Calculated properties

formula & case & theory & remark & result \\
\hline
O2 as a molecular interstitial in a low-density model of amorphous InGaZnO4 at 4.75 g/cm³ & at a site beside a void where it rests at charge 0 as a triplet O2 molecule, with O bonded to no metal, and O bonded to no metal, Fermi level at the conduction band minimum, against O2 gas & r²SCAN & a learned potential made the glass; not checked against measurements, and a related check on crystals missed; without dispersion; one site in one model; in a larger cell the conduction band may take its electrons; includes a lasting rearrangement of the glass & formation energy (charge -2) -0.25 eV \\
H adatom on the Mo(110) surface with an initial F areal density of 10.7 nm⁻² & 1.12 nm² cell & RPBE//rev-vdW-DF2 & the same calculation in rev-vdW-DF2 missed its lab check on clean surfaces; the layer has a lower arrangement that the search missed & formation energy (against H2(g)) -0.51 eV; change in adsorption energy from the clean surface (positive if weaker) 0.07 eV \\
Ti(N(CH3)2)(NH2)Cp adsorbed on N/Ti-terminated TiN(100) & - & optB88-vdW//rev-vdW-DF2 & the same calculation in rev-vdW-DF2 missed its lab check & formation energy (against Ti(s), CH4(g), NH3(g) and H2(g)) 3.07 eV \\
silicon vacancy near the interface between SiO2 and Si(001) in model 3 & 2.0 Å into the Si from interface 2, at a site bonded to 4 Si, Fermi level at the VBM of Si, against Si & HSE & one site in one model; the defect moves or rebonds away from this site; includes a wider rearrangement of the stack; not checked against measurements & formation energy (charge -2) 5.31 eV \\
AlH(CH3)(ads) on (Al,Sc)-terminated Al3Sc(111) with preadsorbed Al (16.4 nm⁻²) & 1.16 nm² cell & optB88-vdW//rev-vdW-DF2 & the same calculation in rev-vdW-DF2 missed its lab check on clean surfaces; the surface itself rearranges; an adsorbed state may be short-lived & formation energy (against Al(s) and CH4(g)) -0.06 eV; change in adsorption energy from the clean surface (positive if weaker) 0.39 eV \\
atomic hydrogen on the silicon-terminated (112) face of tetragonal MoSi2 precovered with chlorine at 3.2 atoms/nm² & 1.24 nm² cell & r²SCAN+rVV10//rev-vdW-DF2 & the same calculation in rev-vdW-DF2 missed its lab check on clean surfaces & formation energy (against H2(g)) -0.29 eV; change in adsorption energy from the clean surface (positive if weaker) 0.33 eV \\
OC(O)CC(O)CO/Cu(111) & - & rev-vdW-DF2 & this method missed its lab check; some starts fell apart, so it may be short-lived & formation energy (against H2O(g), CH4(g) and H2(g)) 9.04 eV \\
BO/Rh(211) & - & rev-vdW-DF2 & this method missed its lab check & formation energy (against BH3(g), H2O(g) and H2(g)) -2.91 eV \\
interstitial oxygen in amorphous indium gallium zinc oxide (In:Ga:Zn = 3:1:2) & mean over sites, Fermi level at the conduction band minimum, against ½O2 & DD-PBE0 & a learned potential made the glass; not checked against measurements, and a related check on crystals missed & formation energy (charge 0) 0.90 eV; formation energy (charge -2) -1.20 eV \\
PF adsorbed at the Ni-terminated (100) face of δ-Ni2Si, with axes b < a < c & - & RPBE//rev-vdW-DF2 & the same calculation in rev-vdW-DF2 missed its lab check & formation energy (against HF(g), PH3(g) and H2(g)) -1.04 eV \\
Ir(CO)/Ir(111) & - & optB88-vdW//rev-vdW-DF2 & the same calculation in rev-vdW-DF2 missed its lab check & formation energy (against Ir(s), CH4(g), H2O(g) and H2(g)) 2.12 eV \\
SiH2N(C(CH3)(NCH3))(CH3) adsorbed on the Co(0001) surface & - & RPBE//rev-vdW-DF2 & the same calculation in rev-vdW-DF2 missed its lab check & formation energy (against CH4(g), NH3(g), SiH4(g) and H2(g)) 4.65 eV \\